Computed values

Cs2NbSbO6 (No. 11) by DFT-HSE06 → calculated VBM–CBM gap 4.45 eV